compound & symmetry & system & method & remark & electron work function [eV] \\
\hline
Sr2ZnGeN & P21/m & (010) surface, 9.4 Å film & GGA-PBEsol & - & 3.22 \\
Ag2CuAl2 & R-3m & (10-11) surface, 9.9 Å film & GGA-PBEsol & - & 4.20 \\
(11-20) Hf$_2$S surface & P-3m1 & 8.5 Å film & HISS+SOC & - & 3.14 \\
(101) Ag$_7$Cu$_3$ surface & P4/mmm & 8.5 Å film & HISS & doubtful & 4.11 \\
Nb2W4Mo3 & P-3m1 & (10-10) surface, 7.8 Å film & r²SCAN & - & 4.04 \\
LaRhSi2 & Cmcm & (001) surface, 4.2 Å film & rev-vdW-DF2 & - & 4.05 \\
(100) Sr$_2$In$_3$ surface & Fdd2 & 11.3 Å film & r²SCAN & - & 3.06 \\
PdTeI2 & - & S substituting for I (2-fold site) in a sheet, 25% S & TASK & doubtful & 6.23 \\
TaNi3 & R-3m & (0001) surface, 12.8 Å film & r2SCAN+rVV10 & - & 5.13 \\
Fe$_2$Co$_3$ & - & thin (0001)-oriented layer, about 10 Å thick ({111} on the underlying cubic axes), with Ru for the outermost Fe & PBEsol+SOC & - & 5.33 \\
(110) YSc$_2$Cu surface & Cmcm & 8.5 Å film & vdW-DF2 & - & 2.55 \\
(110) Rh$_4$NiIn$_5$ surface & P4/mmm & 8.8 Å film & LDA & - & 4.66 \\
(10-10) YIrBi surface & P-62m & 6.6 Å film & vdW-DF-cx & doubtful & 2.74 \\
(100) Hf$_2$Ga$_2$Al surface & Fdd2 & 11.6 Å film & mBEEF & - & 4.11 \\
MgLaRhGe2 & I-4m2 & (100) surface, 6.2 Å film & optB88-vdW & - & 3.74 \\
(110) VMo surface & Pm-3m & 8.6 Å film & GGA-PBEsol & - & 4.66 \\
(100) Ni$_4$Cu$_3$Zn surface & I4/mmm & 5.9 Å film & HSE & doubtful: the cells may be in different spin or electronic states, so their differences needn't come from the stated change & 4.88 \\
ScIr2Ga4 & R-3m & (0001) surface, 6.9 Å film & TASK & doubtful & 4.21 \\
(001) Nb$_6$Mo$_5$Mn surface & Immm & 13.4 Å film & HSE & - & 4.62 \\
(10-10) MnNi$_5$ surface & P-62m & 7.4 Å film & GGA-PBEsol & - & 4.64 \\
MgY$_3$N & - & thin (10-10)-oriented layer, about 8 Å thick ({211} on the underlying cubic axes), with Lu for the outermost Y & HSE & - & 2.94 \\
(110) Nb$_2$Au$_3$ surface & I4/mmm & 8.1 Å film & HSE & - & 4.40 \\
tetragonal Br2Cl4K2Ru & I4/mmm & (101) face, t_film = 11.4 Å & GGA-PBEsol & - & 5.60 \\
(110) Y$_4$AgIn surface & P4/mmm & 5.0 Å film & r²SCAN & - & 3.15 \\
Po & R-3m & (10-10) surface, 12.4 Å film & HSE12 & doubtful & 4.28 \\
(110) Ti$_3$TaCoAl$_5$ surface & P4mm & 7.9 Å film & r²SCAN & - & 4.20 \\
Ca3MgIn & Cmcm & (001) surface, 10.9 Å film & r²SCAN & - & 3.05 \\
TeSe$_2$ & - & P$_{\mathrm{Se}}$ center in a sheet, 1 in 24 & LDA & doubtful & 5.77 \\
(001) Zr$_2$MoGe$_6$ surface & C222 & 13.7 Å film & r²SCAN & - & 3.55 \\
Hf2RuAu6 & C2/m & (001) surface, 12.4 Å film & HSE12s & - & 4.50 \\
(001) Mg$_5$Rh$_4$Ga$_2$ surface & P-1 & 22.4 Å film & HSE & - & 4.33 \\
CaY$_2$Zn$_2$ & - & thin (100)-oriented layer, about 12 Å thick (on the ordered crystal's own axes), with Sc for the outermost Y & r²SCAN & - & 3.47 \\